{"compound": "ErMo5", "space_group": "P4/mmm", "method": "PBEsol", "D(E) averaged from about 0.2 eV below to about 0.2 eV above E_F [states/eV per atom]": 1.155, "near-E_F spin polarization [%]": -34.13, "highest spin moment of any atom [Bohr magnetons]": 2.644}
{"compound": "Ti2ZnGe3", "space_group": "Amm2", "system": "-1% biaxial strain in the (100) plane", "method": "r2SCAN", "D(E) averaged from about 0.2 eV below to about 0.2 eV above E_F [states/eV per atom]": 0.471, "total energy per atom referenced to zero strain [meV per atom]": 2.023, "average in-plane stress (tensile positive) [GPa]": -2.125}
{"compound": "NbTiSi2 (niobium titanium silicide)", "space_group": "Amm2, no. 38", "method": "rev-vdW-DF2", "D(E) averaged from about 0.2 eV below to about 0.2 eV above E_F [states/eV per atom]": 0.623, "average band velocity magnitude at E_F [10⁵ m/s]": 3.695}
{"compound": "PdAuIn2", "space_group": "Fm-3m", "method": "SCAN", "D(E) averaged from about 0.2 eV below to about 0.2 eV above E_F [states/eV per atom]": 0.248, "average band velocity magnitude at E_F [10⁵ m/s]": 11.48}
{"compound": "Sc4NbTe4 (scandium niobium telluride)", "space_group": "C2/m, no. 12", "method": "LDA", "D(E) averaged from about 0.2 eV below to about 0.2 eV above E_F [states/eV per atom]": 0.830}
{"compound": "HfAgZn2 intermetallic", "space_group": "Fm-3m, no. 225", "method": "r2SCAN", "D(E) averaged from about 0.2 eV below to about 0.2 eV above E_F [states/eV per atom]": 0.432, "average band velocity magnitude at E_F [10⁵ m/s]": 5.573}
{"compound": "Cs3O4F", "space_group": "I4/mmm", "system": "on the lattice of Rb3O4F", "method": "r2SCAN", "D(E) averaged from about 0.2 eV below to about 0.2 eV above E_F [states/eV per atom]": 1.116}
{"compound": "Au4TeSe5", "space_group": "I4/m, no. 87", "method": "TM", "D(E) averaged from about 0.2 eV below to about 0.2 eV above E_F [states/eV per atom]": 0.422}
{"compound": "La2Ni2Sn intermetallic", "space_group": "Immm, no. 71", "method": "PBEsol", "D(E) averaged from about 0.2 eV below to about 0.2 eV above E_F [states/eV per atom]": 0.583, "polycrystalline shear modulus in the Voigt-Reuss-Hill approximation [GPa]": 25.69, "aggregate Young's modulus Y (VRH) [GPa]": 69.79, "ħω_p (directional average) [eV]": 2.878, "bulk resistivity × MFP, directional mean [10⁻¹⁶ Ω m²]": 24.38, "Hill-averaged Poisson ratio": 0.358}
{"compound": "Nb2W2CN3", "space_group": "Pm, no. 6", "method": "r²SCAN+D3(BJ)-ATM", "D(E) averaged from about 0.2 eV below to about 0.2 eV above E_F [states/eV per atom]": 0.247}
{"compound": "B2 PdCu", "method": "r2SCAN", "D(E) averaged from about 0.2 eV below to about 0.2 eV above E_F [states/eV per atom]": 0.819, "average band velocity magnitude at E_F [10⁵ m/s]": 3.448}
{"compound": "Mg3RuGa3Ge2 (magnesium ruthenium gallium germanide)", "space_group": "P-62m, no. 189", "method": "HSE06", "D(E) averaged from about 0.2 eV below to about 0.2 eV above E_F [states/eV per atom]": 0.205}
{"compound": "Ba2ZrTaO6 (barium zirconium tantalum oxide)", "space_group": "Fm-3m, no. 225", "system": "on the lattice of Ba2TiTaO6", "method": "LDA", "D(E) averaged from about 0.2 eV below to about 0.2 eV above E_F [states/eV per atom]": 0.166}
{"compound": "Pd2AuSbSn", "space_group": "P3m1, no. 156", "method": "r2SCAN", "D(E) averaged from about 0.2 eV below to about 0.2 eV above E_F [states/eV per atom]": 0.364, "ħω_p (directional average) [eV]": 5.437, "ħω_p,ab [eV]": 5.599, "Drude plasma frequency for light polarized along c [eV]": 5.096, "bulk resistivity × MFP, directional mean [10⁻¹⁶ Ω m²]": 13.27, "in-plane ρλ product [10⁻¹⁶ Ω m²]": 12.64}
{"compound": "MgZnSn intermetallic", "space_group": "P6_3mc, no. 186", "method": "r2SCAN", "D(E) averaged from about 0.2 eV below to about 0.2 eV above E_F [states/eV per atom]": 0.218, "ħω_p (directional average) [eV]": 4.203, "ħω_p,ab [eV]": 4.222, "Drude plasma frequency for light polarized along c [eV]": 4.164, "bulk resistivity × MFP, directional mean [10⁻¹⁶ Ω m²]": 22.05, "in-plane ρλ product [10⁻¹⁶ Ω m²]": 21.54}
{"compound": "VRh", "space_group": "P2/m", "system": "+1% biaxial strain in the (001) plane", "method": "vdW-DF3-opt2", "D(E) averaged from about 0.2 eV below to about 0.2 eV above E_F [states/eV per atom]": 0.771, "total energy per atom referenced to zero strain [meV per atom]": 3.668, "average in-plane stress (tensile positive) [GPa]": 4.234}